Calculated properties

cubic zinc(II) selenide / DFT-PBE / birefringence (ne − no): 0.000
Mg2ZnO3 (P-3m1), -2.4% uniaxial strain along [0001] / DFT-PBE (remark: doubtful) / birefringence (ne − no): -0.034
cadmium(II) chloride (CdCl2) (R-3m, rhombohedral) / PBE+D3(BJ) (remark: doubtful) / birefringence (ne − no): -0.175
Th2N2Se (I4/mmm, tetragonal), lattice fixed to that of Th2N2Te / DFT-PBEsol (remark: doubtful: two programs disagree under PBEsol) / birefringence (ne − no): -0.250
STO (SrTiO3) (P4mm, tetragonal) / DFT-PBEsol (remark: doubtful: two programs disagree under PBEsol) / birefringence (ne − no): -0.043; vs measured: SrTiO3 (phase not stated): size of the birefringence = 0.001 (single crystal, 99% 18O-substituted, ferroelectric, approximate low-temperature maximum, zero field, rotating analyzer)
zincblende cadmium sulphide (F-43m, cubic) / PBE+D3(BJ) / birefringence (ne − no): 0.000; vs measured: CdS (hexagonal, P63mc): size of the birefringence = 0.023 (at 589 nm)
Ca3PI3 (Pm-3m, cubic) / PBEsol+D3(BJ) / birefringence (ne − no): 0.000
tin(IV) sulfide (SnS2) (Fd-3m, cubic) / AM05 / birefringence (ne − no): 0.000; vs measured: SnS2 (CdI2 type, P-3m1): size of the birefringence = 0.69 (single crystal, at 690 nm)